Ca₃PdGa₃Ge₂ (No. 157), Al_Ge, sublattice concentration 1/6 by r2SCAN+SOC (remark: doubtful: it includes the strain energy of another functional's geometry) → substitution energy 1.1 eV